| Compound | Space group | System | Functional | Remark | Highest optical phonon frequency at Γ [cm^-1] |
|---|---|---|---|---|---|
| CoHfMoZr | P4mm | - | MACE-MPA-0 (machine-learned potential) | without LO-TO splitting | 196 |
| S6SnTiZr | P3m1 | uniaxial strain ε = +1% along [11-20] | HSE06+D3(BJ) | without LO-TO splitting | 390 |
| Al4CO4 | Cmc21 | uniaxial strain ε = +0.75% along [001] | CHGNet 0.3.0 (machine-learned potential) | without LO-TO splitting | 793 |
| ordered WS0.5Te1.5 | P-3m1 | - | rVV10 | without LO-TO splitting | 360 |
| OV2 | P-3m1 | - | LDA | without LO-TO splitting | 525 |
| MnP-type PW | Pnma | ε_biax = +1.5% in the (001) plane | r2SCAN | without LO-TO splitting | 420 |
| HfRuTi4 | P4/mmm | - | PET-MAD-S 1.6 (machine-learned potential) | without LO-TO splitting | 295 |
| AlAs2Ga2Sb | Cm | - | PBEsol | without LO-TO splitting | 349 |